Task: estimate the r2SCAN result for CrNpOS2 [C2/m].
Answer: plasma energy 0.20 eV, rms band velocity at the Fermi level 1.24 ×10⁵ m/s, lowest plasma frequency ωp 0.13 eV, maximum Drude plasma frequency 0.25 eV and charge-current spin polarization Pj 100 %

Q: What does r2SCAN give for Y3MgNi2 [P4/mmm]?
A: The plasma energy is 4.54 eV, the rms band velocity at the Fermi level is 4.88 ×10⁵ m/s, the figure of merit ρ0λ is 12.3 ×10⁻¹⁶ Ω m², the lowest plasma frequency ωp is 4.39 eV, the maximum Drude plasma frequency is 4.62 eV and the product of resistivity and electron mean free path along the most favourable axis is 11.7 ×10⁻¹⁶ Ω m².

Q: What does r2SCAN give for Ba6Au3N2 [I4/mmm]?
A: The plasma energy is 2.18 eV, the rms band velocity at the Fermi level is 3.23 ×10⁵ m/s, the figure of merit ρ0λ is 37.0 ×10⁻¹⁶ Ω m², the lowest plasma frequency ωp is 1.69 eV, the maximum Drude plasma frequency is 2.39 eV and the product of resistivity and electron mean free path along the most favourable axis is 31.3 ×10⁻¹⁶ Ω m².

Task: estimate the r2SCAN result for Mn2Au6In [C2/m].
Answer: plasma energy 6.25 eV, rms band velocity at the Fermi level 8.66 ×10⁵ m/s, figure of merit ρ0λ 12.1 ×10⁻¹⁶ Ω m², lowest plasma frequency ωp 5.68 eV, maximum Drude plasma frequency 6.81 eV and product of resistivity and electron mean free path along the most favourable axis 10.1 ×10⁻¹⁶ Ω m²